Calculations on WSO2 [Cmmm] with DFT-HSE06 (remark: doubtful: the cell and its end members may not have kept one structure) yield an energy of mixing from WO3 and WS3 in the P6/mmm structure of 287.7 meV/atom.